When the etch step (*Si)(*SiH)2SiH + HF(g) → (*Si)(*SiH)SiHF + *SiH2 (HF breaking the Si-Si chain bond) on Si(110), with one H on each top Si atom (1.25 nm² cell) is calculated with RPBE//r2SCAN+rVV10 (remark: not checked against measurements), the pre-reaction adsorption energy (negative = favorable) is 0.00 eV and the ΔE (separated reactants → product) is 0.31 eV.
We ran HSE06-D3(BJ)//r2SCAN+rVV10 with a ωB97M-V cluster correction on the etch step (*O)SiF3 + CH2F2(g) → *OCH2F + SiF4(g) (CH2F2 breaking the last Si-O back bond; once the site has reacted with 2 HF) on OH-functionalized amorphous SiO$_{2}$ at 4.1 OH/nm² (Si site with initial Si-F bond lengths of 1.56, 1.57 and 1.57 Å and Si-O of 1.60 Å, cleavage of the 1.60 Å bond, 1.45 nm² surface cell) (remark: not checked against measurements; one patch of a glass that a learned potential made; one site of one small amorphous model; the surface is metastable, as it has a lower form) and found that its pre-reaction adsorption energy (negative = favorable) is -0.30 eV, its E(separated products) − E(separated reactants) is 0.14 eV and its reaction energy ΔE$_{r}$ (free reactants to adsorbed products, desorption excluded) is -0.21 eV.